DFT results

Within r2SCAN+rVV10, AgNiPS₄ (space group Pna2₁) is found to have a volume per atom of 19.5 Å³/atom.

Within r²SCAN, Ca₉SiSb₂N₂ (space group P3̄m1) is found to have a bulk modulus of 49 GPa.

Within r2SCAN+rVV10, C₃N₄ (space group P6₃/m) is found to have a calculated minimum vertical gap between the valence and conduction bands of 3.92 eV.

ScNb(BO₃)₂ (space group R3̄) was studied in r²SCAN, where its volume per atom equals 10.2 Å³/atom.

the W₃Se₆S₄(112̄) surface (space group C2) was studied in r2SCAN+rVV10, where its specific surface energy equals 0.66 J/m2.

Within r²SCAN, Ba₂Ru₂ZnSb₄ (space group P4/nmm) is found to have a formation enthalpy of -0.54 eV/atom.

Within r²SCAN, Co₁₂Rh₃Pt (space group Im3̄m) is found to have a formation enthalpy of -0.02 eV/atom.

ZrSn₂O₆ (space group R3̄m) was studied in r2SCAN+rVV10, where its formation enthalpy equals -2.33 eV/atom.